Simulation summary

* the reaction Ru(cymene)* → Ru(cyclo[C(C(CH3)2)CHCHC(CH3)CHCH])* + H* on Ru(10-11), cymene: p-cymene: rev-vdW-DF2 (remark: this method puts whole depositions too far uphill) surface reaction energy ΔE, each adsorbate in its own cell -0.70 eV
* amorphous InGa3Zn2O8 capped with amorphous Al2O3, Ga atom (bonded to 5 O at 1.86 to 2.09 Å; 5.3 Å into the amorphous InGa3Zn2O8 from the interface) in a stack: PBEsol ΔSCF on HSE06 geometries (remark: atoms' shifts narrowly missed their lab check; one small model of the interface) ΔEB(Ga 2p) referenced to the average line position inside the a-InGa3Zn2O8 layer -0.20 eV, initial-state shift ΔEB of the Ga 2p level relative to its mean in the interior of the amorphous InGa3Zn2O8 -0.21 eV, final-state term of ΔEB(Ga 2p) relative to the mean line inside the a-InGa3Zn2O8 0.01 eV
* β-Ga2O3 [C2/m], N on O's site next to a vacancy of Ga, charge -1, spin 1/2, on the Ga site with 4 O at a mean 1.84 Å and the O site with 3 Ga at a mean 1.87 Å, about C1 symmetry, nucleus: Ga with 6 O at 1.93 to 2.05 Å, 2.9 Å from the atom with the most spin: r²SCAN on HSE06 geometries (remark: this charge is never the stable one; the isotropic part lacks core polarization; in a test radical the isotropic part was over 25% off the all-electron value) isotropic hyperfine parameter a(⁶⁹Ga) 17.6 MHz, dipolar hyperfine coupling T(⁶⁹Ga) (A∥ = A_iso + 2T) 2.40 MHz
* MoSi2 [I4/mmm], free-standing 1.28 nm diameter [001] nanowire, 75 atoms per repeat, as Mo25Si50: r2SCAN meta-GGA (remark: magnetic here, unlike the bulk, perhaps spuriously; functionals differ widely on its moments; its moments gain little, and may vanish with more k-points) N(EF) 0.149 states/(eV atom)
* TaC (tantalum monocarbide) [Fm-3m], solute Au atoms, rich limits set by the pure elements or spontaneous vacancies, ignoring other compounds: optB86b-vdW on r²SCAN geometries (remark: not checked against measurements) equilibrium interstitial diffusion activation energy Q in the Ta-rich limit, measured from its lowest-energy site 8.85 eV, equilibrium interstitial diffusion activation energy Q in the C-rich limit, measured from its lowest-energy site 8.25 eV
* CoAl (cobalt aluminide) [Pm-3m], free-standing [111] nanowire (d = 0.64 nm), 14 atoms per repeat, as Al7Co7: DFT (PBEsol) average relaxation-induced bond strain with respect to the ideal as-cut geometry -1.7 %, largest center-to-center distance between atoms across the nanowire 4.6 Å
* non-crystalline In-Ga oxide of metal composition In:Ga = 1:1, In atom (bonded to 5 O at 2.10 to 2.15 Å), defect-free, quenched sample 2: HSE06 on r²SCAN geometries (remark: such values missed their lab check, which had only other elements; a learned potential made the glass) C_Q (e²qQ/h) of ¹¹⁵In -161 MHz
* P substituting for Te in free-standing monolayer GaTe: rev-vdW-DF2 (remark: a lower bound, as the guest's own compounds aren't counted; not checked against measurements) formation energy of the neutral defect under Ga-rich conditions, with P from black P 0.48 eV, formation energy of the neutral defect under Te-rich conditions, with P from black P 1.05 eV
* Rh (rhodium metal), complex formed by rhenium at a substitutional site and the vacancy (ReRh–VRh), in the lowest form on its migration path: r2SCAN meta-GGA (remark: a rival form or path lies close; the same calculation in PBEsol missed its lab check) minimum principal component of the elastic dipole tensor (positive = expansive) -7.4 eV, middle principal value of the elastic dipole tensor Pij (positive = expands the crystal) -7.3 eV, largest principal value of the elastic dipole tensor (positive for lattice expansion) -7.3 eV
* PbS (lead(II) sulfide) [Fm-3m], (111) CTB centred on a cation layer: r2SCAN meta-GGA (remark: not checked against measurements) planar fault energy 205 mJ/m²
* amorphous In-Ga-Zn-O (In:Ga:Zn = 1:3:2), Ga atom (bonded to 4 O; 3.68 Å from the defect) at interstitial H (charge -1; as H on metal; nearest metals Ga at 1.6 Å, Ga at 2.5 Å, Zn at 2.8 Å, Zn at 2.9 Å and Zn at 3.4 Å): r2SCAN meta-GGA (remark: such values missed their lab check; a learned potential made the glass; usually not the lowest form at this charge; includes a lasting rearrangement of the glass) ⁷¹Ga NMR quadrupolar coupling parameter C_Q 19.6 MHz, asymmetry parameter of the nuclear quadrupole interaction 0.56
* InGaZnO4 with an amorphous structure, O atom (bonded to 1 In, 1 Ga and 1 Zn; 3.44 Å from the defect) at an O vacancy holding one H (charge +1; as H on metal; the missing O was bonded to 3 In; nearest metals In at 2.0 Å, In at 2.1 Å, In at 2.3 Å, Zn at 3.1 Å and In at 3.1 Å): HSE06 on r²SCAN geometries (remark: such values missed their lab check; a learned potential made the glass) ¹⁷O C_Q 5.37 MHz
* Si (silicon), complex formed by germanium at a substitutional site and the hydrogen interstitial (Ge_Si–H_i), charge 0, spin 1/2, about C3v symmetry, nucleus: Si with 1 H at 1.58 Å and 3 Si at 2.32 Å, 3.29 Å from the atom with the most spin: DD-PBE0 on HSE06 geometries (remark: this charge is never the stable one; probably depends on the cell's size) spin density integrated over the atom's Voronoi cell 0.117 electrons
* CaGaN [P4/nmm], r2SCAN structure: HSE06 + Boltzmann transport with a constant relaxation time (remark: the same calculation in r2SCAN missed its lab check on Hall coefficients for a constant mean free path; so anisotropic that a polycrystal's value can lie far from the mean) initial slope dρ_H/dB of the ordinary Hall resistivity for B ∥ a at 295 K (negative if electron-like) -10.3 ×10⁻¹⁰ m³/C, normal Hall coefficient at 295 K in a weak magnetic field parallel to c (negative for n-type conduction) -0.654 ×10⁻¹⁰ m³/C, low-field ordinary Hall constant at 295 K, averaged over field directions (positive if hole-like) -7.07 ×10⁻¹⁰ m³/C
* perovskite SrTiO3 with 1 Hf for Ti in 4 formula units, (001) film at 0% biaxial strain, space group P1, pseudocubic axes a ≤ b: DFT-LDA (remark: not checked against measurements; for one orientation of the dopants; the cell is polar, so this may be a frozen ferroelectric's response; its symmetry isn't settled; omits the quantum motion that keeps real SrTiO3 non-polar; includes local shifts around the defects) P_ion (formal charges) 11.1 μC/cm2
* bare W(110), reaction MoCl5 → MoCl4* + Cl* at a full inhibitor layer of acetic acid (bound by AcOH → C2H3O2* + ½ H2; 7.4 per nm²), less one molecule per cell,, 1.48 nm² cell: r²SCAN+rVV10 (remark: the inhibitors move aside, over an unknown barrier) transition-state Bader charge of the reacting W atom 0.19 e, transition-state Bader charge of the reacting Mo atom 1.75 e, transition-state Bader charge of the reacting Cl atom -0.63 e
* gaseous Mo(NMe2)3, name: tris(dimethylamido)molybdenum: ωB97X-D3(BJ) distance from central Mo to ligand N 1.960 Å, N–Mo–N angle 120 °
* wurtzite Al0.75Sc0.25N alloyed with Lu at 4.17% of the cation sites, stress-free, one quasi-random Al34Sc12Lu2N48 cell: r²SCAN+rVV10 clamped static relative permittivity perpendicular to the c axis 9.25, εzz (static, z ∥ c) at constant strain 12.31
* isolated neutral Cd–La atom pair, lowest electronic state found, spin-unrestricted: scalar-relativistic r²SCAN ⟨S²⟩(R = 0.35 Å) 3.76, ⟨S²⟩(R = 0.4 Å) 0.76, ⟨S²⟩(R = 0.45 Å) 0.76, ⟨S²⟩(R = 0.5 Å) 0.76, ⟨S²⟩(R = 0.6 Å) 1.82, ⟨S²⟩(R = 0.7 Å) 0.76
* rutile-based superlattice of TiO2 and GeO2 layered parallel to the (101) plane, 2 and 1 cation planes in turn, stress-free, space group P21/c: DD-PBE0 on r²SCAN+rVV10 geometries (remark: not checked against measurements) calculated band gap 3.49 eV
* m-phase ZrO2 (P21/c) with a cerium content of 6.25% of all cations, stress-free, one quasi-random Zr30Ce2O64 cell: r²SCAN+rVV10 average Bader charge of Ce 2.41 e, average Bader charge of Zr 2.68 e, average Bader charge of O -1.33 e
* gas-phase dissociative electron attachment e⁻ + In(iPr-fmd)2 → In(iPr-fmd) + iPr-fmd⁻, iPr-fmd: N,N'-diisopropylformamidinato: PBE0-D3(BJ)//ωB97X-D3(BJ) (remark: not checked against measurements) thermochemical threshold Eth(0 K) -0.37 eV
* slab model of the tetragonal Hf0.5Zr0.5O2 (112) surface (P42/nmc, free-standing, 8 cation layers), indexed on a 3.6 × 3.6 × 5.2 Å cell, Hf and Zr in alternate planes, with 1 HF taken up on each face per 37 Å² cell: HSE06 on r²SCAN+rVV10 geometries (remark: not checked against measurements; it may have no barrier to the lower form; only metastable) γ_surf (mean of both faces, relative to the crystal and free HF at 0 K) 0.34 J/m2, relative energy (references: bulk monoclinic P21/c and free HF, 0 K) 222.6 meV per cation
* gas-phase dissociative ionization e⁻ + Hf(NH2)(NMe2) → Hf(NH2) + NMe2⁺ + 2 e⁻: B2GP-PLYP-D3(BJ)//ωB97X-D3(BJ) (remark: not checked against measurements; a ground state's spin is unsure; the ion is taken intact, though it has a lower isomer) thermochemical threshold Eth(0 K) 12.88 eV